formula	symmetry	system	experiment	theory	result
Nb3NiS6	#182	-	-	r2SCAN	compression modulus 88 GPa
GaFe6	#166	-	-	r2SCAN+DMFT at 600 K with a fixed double counting, paramagnetic	DMFT spectral gap in the paramagnetic state 0.0 eV; maximum DMFT instantaneous local moment √⟨m_z²⟩ 2.52 μ_B; maximum single-axis long-lived local moment of the paramagnetic phase from DMFT 2.10 μ_B
Ru2Ba5O10	#194	-	-	HSE06	calculated bandgap energy 2.3 eV
cubic spinel In2ZnO4	-	-	-	r2SCAN	calculated density 6.71 g cm⁻³; energy relative to competing phases 33 meV/atom; cohesive energy 4.28 eV atom⁻¹
BiCaLi	#62	(210)-oriented surface	-	r2SCAN	IP 4.2 eV
Ba3SrN2F2	R3m	-	-	r2SCAN	compression modulus 54 GPa
half-Heusler PtYSb	-	(210)-oriented surface	-	PBEsol	surface energy σ 1.4 J m⁻²
Fe2Gd	#227	-	saturation magnetisation = 0.51 T (MgCu2 type, 298 K)	PBEsol	largest atomic magnetic moment 7.20 μ_B; magnetisation μ0M 1.06 T; spin polarization ratio at the Fermi energy (absolute value) 5 %; magnetic energy difference ΔE = E_other − EFM (lowest-energy other order) -86 meV per magnetic atom